{"formula": "BaLa4FeCu4O13", "sg": "P4/m", "case": "neutral Cu-on-La antisite, 46-atom cell", "xc": "DFT-r2SCAN", "remark": "doubtful", "mean outward displacement of first-shell atoms from the defect site [Å]": -0.034, "maximum host-atom displacement [Å]": 0.464}
{"formula": "Cs2Cu3SnF12 (cesium copper tin fluoride)", "sg": "R-3m, no. 166", "case": "Va_Cu^{0} center, 36-atom cell", "xc": "DFT-r2SCAN", "remark": "not the ground state", "mean outward displacement of first-shell atoms from the defect site [Å]": 0.522, "maximum host-atom displacement [Å]": 0.861}
{"formula": "SrNi6P2 (strontium nickel phosphide)", "sg": "P4/mmm, no. 123", "case": "Va_P^{0} center, 36-atom cell", "xc": "DFT-r2SCAN", "mean outward displacement of first-shell atoms from the defect site [Å]": -0.089, "maximum host-atom displacement [Å]": 0.090}
{"formula": "YFePd6", "sg": "P4/mmm", "case": "neutral Y vacancy, 32-atom cell", "xc": "DFT-r2SCAN", "mean outward displacement of first-shell atoms from the defect site [Å]": -0.062, "maximum host-atom displacement [Å]": 0.148}
{"formula": "Ti5Nb3C2N6", "sg": "Pm", "case": "neutral C vacancy (next to 4 Nb and 2 Ti), 32-atom cell", "xc": "DFT-r2SCAN", "mean outward displacement of first-shell atoms from the defect site [Å]": 0.045, "maximum host-atom displacement [Å]": 0.076}
{"formula": "ScRh3C (scandium rhodium carbide)", "sg": "Pm-3m, no. 221", "case": "Rh_Sc^{0} center, 35-atom cell", "xc": "DFT-r2SCAN", "mean outward displacement of first-shell atoms from the defect site [Å]": 0.068, "maximum host-atom displacement [Å]": 0.080}
{"formula": "intermetallic CoAgCu6", "sg": "P4/mmm, no. 123", "case": "Co_Cu^{0} center (next to 4 Co and 8 Cu), 32-atom cell", "xc": "DFT-r2SCAN", "mean outward displacement of first-shell atoms from the defect site [Å]": -0.005, "maximum host-atom displacement [Å]": 0.043}
{"formula": "Fe3PdNi4", "sg": "Pmma", "case": "neutral Fe vacancy (site 2 of 3), 32-atom cell", "xc": "DFT-r2SCAN", "mean outward displacement of first-shell atoms from the defect site [Å]": -0.037, "maximum host-atom displacement [Å]": 0.163}
{"formula": "intermetallic Ti3Ga5", "sg": "Pmmm, no. 47", "case": "Ga_Ti^{0} center (next to 10 Ga and 2 Ti), 32-atom cell", "xc": "DFT-r2SCAN", "mean outward displacement of first-shell atoms from the defect site [Å]": 0.000, "maximum host-atom displacement [Å]": 0.100}
{"formula": "CaIrCoSi2 (calcium iridium cobalt silicide)", "sg": "I-4m2, no. 119", "case": "Va_Si^{0} center, 25-atom cell", "xc": "DFT-r2SCAN", "mean outward displacement of first-shell atoms from the defect site [Å]": 0.018, "maximum host-atom displacement [Å]": 0.155}
{"formula": "intermetallic Mn2CoAl3", "sg": "P4/mmm, no. 123", "case": "Mn_Al^{0} center (12-fold site), 24-atom cell", "xc": "DFT-r2SCAN", "mean outward displacement of first-shell atoms from the defect site [Å]": 0.009, "maximum host-atom displacement [Å]": 0.020}
{"formula": "intermetallic CoPt2Al", "sg": "P4/mmm, no. 123", "case": "Al_Pt^{0} center, 32-atom cell", "xc": "DFT-PBEsol", "mean outward displacement of first-shell atoms from the defect site [Å]": -0.011, "maximum host-atom displacement [Å]": 0.112}